DFT results

Calculations on rocksalt GeTe with PBEsol yield a cell length a of 5.904 Å, a ρ_calc of 6.462 g/cc and an average nearest-neighbor distance ⟨d_NN⟩ of 2.952 Å. Experiment gives GeTe (Fm-3m) a = 6.01 Å (rocksalt) and a density of 6.16 g/cm³ (cubic, 298 K).
With PBEsol, we obtain for SnSi2O6 (space group C222) (-1.6% biaxial strain in the (001) plane) a cell length a of 5.133 Å, a lattice parameter b of 9.401 Å, a lattice parameter c of 5.997 Å, a ρ_calc of 3.109 g/cc, an average nearest-neighbor distance ⟨d_NN⟩ of 1.651 Å and a smallest first-neighbour distance of tin of 1.926 Å.